Simulation summary

Formula; Symmetry; System; Theory; Remark; Result
AgIn4(110) surface; I4/m, no. 87; 4.9 Å film; optB88-vdW; -; work function 4.46 eV
CRu2YZn2; P4/mmm, no. 123; phosphorus on the carbon site, 1 in 4; HISS; -; density of states within about 0.4 eV of the Fermi level 0.251 states/eV per atom
chalcopyrite magnesium silicon arsenide; I-42d, no. 122; rhenium on the magnesium site, 1 in 16; SCAN+rVV10; doubtful: it includes the strain energy of another functional's geometry; substitution energy 4.51 eV
LaCN2F; P21/m; -; GGA-PBEsol; -; bulk modulus 93 GPa
Zr2Ti3Si4; P21/c; In substituting for Si (next to 1 Si, 5 Ti and 3 Zr), 1 in 16; r²SCAN; -; substitution energy 2.40 eV
Sc3Si3Sn2; P-62m, no. 189; -; r²SCAN; -; density of states within about 0.4 eV of the Fermi level 0.406 states/eV per atom
ZnB2C8N8; -; neutral C-on-N antisite (site 2 of 2) in a sheet, 19-atom cell; PBEsol+U; -; "net spin moment of the cell 1 μB; largest spin moment on one atom 0.246 μB"
AlPdSr2; R3m, no. 160; -; r²SCAN; -; "lattice constant a 4.385 Å; lattice constant c 24.91 Å"
Sc2Te4Y(001) surface; C2/m, no. 12; 12.8 Å film; LDA; -; work function 4.87 eV
InMg14Sn; P4/mmm, no. 123; cadmium on the magnesium site (site 2 of 5), 1 in 28; GAM; -; density of states within about 0.4 eV of the Fermi level 0.406 states/eV per atom
GeMoO8Y2; I-4, no. 82; lanthanum on the yttrium site (site 2 of 2), 25% La; HSE; -; "calculated widest gap near the Fermi level 3.867 eV; calculated gap between filled and empty levels 3.867 eV"
Ag2Al2SSe3; C2, no. 5; -; WC; doubtful: it includes the strain energy of another functional's geometry; energy of mixing from AgAlS2 and AgAlSe2 in the I-42d structure 2.103 meV/atom
Ca3RhSn3; C2/m, no. 12; -; HISS; -; calculated band gap 0.00 eV
InNTi3; Pm-3m, no. 221; silicon on the titanium site, 1 in 24; optPBE-vdW; doubtful: it includes the strain energy of another functional's geometry; substitution energy 2.76 eV
Ag3CsSe2; C2/m, no. 12; -; r²SCAN+rVV10; -; calculated smallest direct gap 0.491 eV
Mo3NbTa2; P4/mmm, no. 123; -; GGA-PBEsol; -; volume 16.3 Å³ per atom